Computed values

According to r2SCAN+D3(BJ), Bi2MgTe4 (R-3m) has a lattice constant a of 4.343 Å and a lattice constant c of 41.69 Å.
According to rev-vdW-DF2, a neutral Sn interstitial in NbSnPtS6 (P3m1) (36-atom cell, from the pure elements) (remark: doubtful: it includes the strain energy of another functional's geometry) has a defect formation energy of 0.65 eV.
According to MS1, F16La3Na3O2Sr3 (P1) (near pair) (remark: doubtful: it includes the strain energy of another functional's geometry) has an interaction energy of the pair (negative for attraction) of -1.330 eV.
According to r2SCAN+rVV10, the (010) face of CdMgTe3Zn (Imm2) (11.2 Å thick film) has a surface energy of 0.42 J/m2.
According to r2SCAN, a neutral N interstitial in Hf4NbN4 (I4/m) (36-atom cell) has a largest shift of a host atom of 0.079 Å.
At the HSE06 level, a neutral vacancy on the Sn sublattice in Cu2ZnSnS4 (CZTS) (P-42m) (32-atom supercell, elemental reference states) (remark: doubtful: it includes the strain energy of another functional's geometry) shows a defect formation energy of 5.57 eV.
According to LDA, the (10-10) surface of Mg3PdAl3Ge2 (P-62m) (5.8 Å film) has a work function of 4.34 eV.
At the r2SCAN+SOC level, the (110) face of Ta2VW3 (P4/mmm) (6.7 Å thick film) shows a density of states within about 0.2 eV of the Fermi level of 0.989 states/eV per atom.
At the r2SCAN+rVV10 level, the (10-10) face of Co3Ti (P6_3/mmc) (10.9 Å thick film) (remark: doubtful: it includes the strain energy of another functional's geometry) shows a surface energy of 2.83 J/m2.
At the HSE06 level, the (010) face of C4Mo2TiZr (C2/m) (7.7 Å thick film) (remark: doubtful: it includes the strain energy of another functional's geometry) shows a surface energy of 3.15 J/m2.
According to optB86b-vdW+U, AlS10Te6Zn15 (P1) (remark: doubtful) has a largest spin moment on one atom of 0.008 μB.
According to r2SCAN, the (10-10) face of LiSe2Zr (P-3m1) (9.6 Å thick film) has a mean distance to the nearest neighbour of 2.654 Å, a distance between the film's outermost nuclei of 8.621 Å and a shortest distance between two atoms of 2.558 Å.